Calculated properties

Formula & Space group & Method & Result \\
\hline
ilmenite zinc tin trioxide & - & r2SCAN & hole Fröhlich polaron binding energy 284 meV; binding energy E$_b$ of the Frohlich electron polaron 72 meV \\
orthorhombic BIrPd & Fdd2, no. 43 & r2SCAN & ħω_ph at 50% of cumulative ρ(77 K) 10 meV \\